At the rev-vdW-DF2 level, HfAgGe₂ in P4/nmm shows a density of states N(E) averaged over approximately EF ± 0.2 eV of 0.411 states/eV per atom.